{"formula": "Fe2PSe5", "sg": "Imma", "xc": "GGA-PBEsol", "remark": "doubtful", "highest spin magnetic moment among all atomic sites [Bohr magnetons]": 2.136}
{"formula": "MnHgSe2", "sg": "Cm", "xc": "r²SCAN+rVV10", "highest spin magnetic moment among all atomic sites [Bohr magnetons]": 4.282}
{"formula": "Ti2CuAl", "sg": "Cmmm", "case": "under uniaxial strain of +3.6% in the [100] direction, other dimensions fixed", "xc": "r²SCAN", "DOS within ~0.2 eV of E_F [states/eV per atom]": 1.021, "Fermi-surface average of v_F [10⁵ m/s]": 2.939, "energy difference ΔE with respect to the unstrained lattice [meV per atom]": 9.836, "uniaxial stress (+ tensile, − compressive) [GPa]": 5.784}
{"formula": "ScAlN2", "sg": "C2/m", "case": "+1% isotropic strain within the (001) plane", "xc": "mBJ", "computed bandgap energy [eV]": 1.72}